When Ba2YMoO6 (Fm-3m) is calculated with r²SCAN+SOC, the near-Fermi-level density of states (DOS, window half-width ≈ 0.2 eV) is 0.378 states/eV per atom.

When a neutral nitrogen self-interstitial in Ti₃HfCN₃ (Pm-3m) (32-atom cell, from the pure elements) is calculated with BEEF-vdW (remark: doubtful: it includes the strain energy of another functional's geometry), the energy of formation is 3.2 eV.

We ran PBEsol+DMFT on Y₂RuFe₃ (P6₃/mmc) and found that its long-time d-shell moment in the paramagnet (maximum over sites) is 1.247 μB and its largest equal-time local magnetic moment of any d shell is 2.145 μB.

We ran r²SCAN+D3(BJ) on Bi substituting for Sn in SnTe2 (P63mc) (1 in 8) and found that its lattice constant a is 4.187 Å, its c-axis lattice parameter is 12.57 Å, its mean dopant-site bond length (CN = 6) is 3.081 Å and its atomic volume change ΔΩ/Ω_0 is 0.171 %.

When the Nb₆C₅N (10-10) surface (P-31m) (9.2 Å film) is calculated with r2SCAN meta-GGA, the near-Fermi-level density of states (DOS, window half-width ≈ 0.2 eV) is 0.540 states/eV per atom.

When MoVPt2Se8 (P2) is calculated with r²SCAN+rVV10 (remark: doubtful), the E_form is -0.5 eV atom⁻¹.

When a germanium-on-indium substitution (site 2 of 3) in Ag₂In₅ (I4/mmm) (1 in 25) is calculated with HSE12, the near-Fermi-level density of states (DOS, window half-width ≈ 0.4 eV) is 0.326 states/eV per atom.

When Mn substituting for As in NbAs (I41md) (1 in 18) is calculated with r2SCAN meta-GGA (remark: doubtful: the moment doesn't fit the electron count, so bands are partly filled on this k-mesh), the total magnetic moment per cell is 3.49 μB and the maximum local spin moment is 3.719 μB.